Formula; Space group; Functional; Result
CsNdS4; P4/nbm, No. 125; r2SCAN+rVV10 shifted to the HSE06 gap; "ordinary-ray index of refraction at a wavelength of 589 nm 2.53; refractive index along the c axis at 589 nm 2.22"
K2LiPaO4; P2/m, No. 10; r2SCAN shifted to the HSE06 gap; "refractive index at 589 nm for light polarized at 51° to a 1.72; refractive index for 589 nm light polarised parallel to the b-axis 1.82; refractive index n for 589 nm light polarised at 35° to the c axis 1.85"
LiEuB3S6; Cc, No. 9; r2SCAN shifted to the HSE06 gap; "refractive index n for 589 nm light polarised at 5° to the c axis 2.00; refractive index for 589 nm light polarised parallel to the b-axis 2.30; refractive index nearly perpendicular to (100) at a wavelength of 589 nm 2.32"
SrMn(SeO3)2; P21/c, No. 14; r2SCAN+U shifted to the HSE06 gap; "refractive index for 589 nm light polarised parallel to the b-axis 1.81; refractive index n for 589 nm light polarised at 51° to the c axis 1.81; refractive index at 589 nm for light polarized at 30° to a 1.83"
HgPSe2S; P-1, No. 2; r2SCAN+rVV10 shifted to the HSE06 gap; "refractive index n for 589 nm light polarised at 15° to the c axis 2.66; principal refractive index at 589 nm (26° from b) 2.92; refractive index at 589 nm for light polarized at 20° to a 3.19"
CsRuS2; C2/m, No. 12; r2SCAN+rVV10 shifted to the HSE06 gap; "refractive index at 589 nm for light polarized at 10° to a 2.25; 589 nm index of refraction with vibration direction nearly normal to (001) 2.37; refractive index for 589 nm light polarised parallel to the b-axis 3.83"
Ra2Fe2O5; P4/mmm, No. 123; r2SCAN+U shifted to the HSE06 gap; "ordinary-ray index of refraction at a wavelength of 589 nm 2.33; refractive index along the c axis at 589 nm 2.18"
C12H10Br3N2Sb; P-1, No. 2; r2SCAN+rVV10 shifted to the HSE06 gap; "refractive index n for 589 nm light polarised at 38° to the c axis 1.93; refractive index at 589 nm for light polarized at 38° to a 2.16; principal refractive index at 589 nm (23° from b) 2.44"
CsK3Na2As2; P3m1; r2SCAN+rVV10 shifted to the HSE06 gap; "ordinary-ray index of refraction at a wavelength of 589 nm 3.47; refractive index along the c axis at 589 nm 3.29"
Na2AgZrF8; Cmmm, No. 65; r2SCAN shifted to the HSE06 gap; "refractive index n along [100] at λ = 589 nm 1.66; refractive index for 589 nm light polarised parallel to the b-axis 1.44; refractive index along the c axis at 589 nm 1.52"
C11H11NO3; P-1, No. 2; r2SCAN+rVV10 shifted to the HSE06 gap; "principal refractive index at 589 nm (41° from b) 1.52; refractive index at 589 nm for light polarized at 41° to a 1.88; refractive index n for 589 nm light polarised at 25° to the c axis 2.11"
Ni2Fe3Sb(PO4)6; R3, No. 146; r2SCAN+U shifted to the HSE06 gap; "ordinary-ray index of refraction at a wavelength of 589 nm 1.78; refractive index along the c axis at 589 nm 1.79"